DFT results

## HfSSe (space group P3m1), sheet, 2 layers
r2SCAN results
remark: doubtful
ionization energy: 6.0 eV

## rhombohedral ScCl3 (space group R-3), nanosheet, 3-layer-thick film
r2SCAN+D3(BJ) results
ionization energy: 8.5 eV

## PbGeSSe (space group Pmn21), (110) surface, 7.6 Å film
HSE06@PBE results
ionization energy: 4.4 eV

## orthorhombic tridymite (SiO2) (space group C2221), (110) face, film thickness 8.8 Å
HSE06@PBE results
ionization energy: 8.5 eV
experiment: SiO2 (amorphous): ionisation energy 9.4 eV

## monoclinic NbHfNO3 (space group P21), (100) face, film thickness 9.9 Å
PBE0@PBE results
ionization energy: 8.2 eV

## 1T-SnSe2 (space group P-3m1), sheet, 2 layers
HSE03 results
ionization energy: 6.3 eV

## alpha-PbF2, (001) face, film thickness 11.5 Å
PBEsol results
ionization energy: 6.3 eV

## Sn3SSe5, nanosheet
HSE06 results
remark: doubtful
ionization energy: 6.5 eV

## scheelite-type TcRbO4, (001) face, film thickness 9.8 Å
LDA results
ionization energy: 7.8 eV

## hexagonal MgCsCl3 (space group P63/mmc), (11-20) face, film thickness 11.2 Å
AM05 results
ionization energy: 6.6 eV

## orthorhombic In3AsSb2 (space group Imm2), (010) face, film thickness 6.9 Å
r2SCAN results
ionization energy: 5.0 eV

## rhombohedral AlGaIn3Sb5 (space group R3m), (11-20) face, film thickness 6.8 Å
r2SCAN results
ionization energy: 4.9 eV

## Li3Cl2I (space group I4/mmm), (110) surface, 13.7 Å film
PBE0@PBE results
ionization energy: 7.3 eV

## SiGeN2O (space group P21), (100) surface, 4.8 Å film
r2SCAN results
ionization energy: 7.1 eV

## Ga5NP3As (space group Imm2), (100) surface, 7.5 Å film
r2SCAN results
ionization energy: 5.2 eV

## rock-salt SnTe (space group Fm-3m), (001) face, film thickness 6.3 Å
HSE06 results
ionization energy: 3.9 eV

## trigonal PbSiC2 (space group P3m1), (11-20) face, film thickness 6.8 Å
PBE results
ionization energy: 4.7 eV

## 1T-HfS2, nanosheet, 5-layer-thick film
HSE06@PBE results
ionization energy: 6.8 eV

## monoclinic ZnHg3Se2Te2 (space group Cm), (010) face, film thickness 4.4 Å
r2SCAN+rVV10 results
ionization energy: 5.4 eV

## Al2PSb (space group Cm), (010) surface, 10.4 Å film
PBE results
ionization energy: 5.2 eV

## Na4H3F (space group P4/mmm), (110) surface, 7.1 Å film
PBEsol+D3(BJ) results
ionization energy: 4.2 eV

## theta-Al2O3, (100) face, film thickness 11.6 Å
PBEsol+D3 results
ionization energy: 7.1 eV

## monoclinic ordered SnS1.5Se0.5 (space group Cm), nanosheet, number of layers: 1
LDA results
remark: doubtful
ionization energy: 6.3 eV

## rhombohedral ordered PbSe0.5Te0.5 (space group R-3m), (11-20) face, film thickness 4.4 Å
HSE06 results
ionization energy: 5.1 eV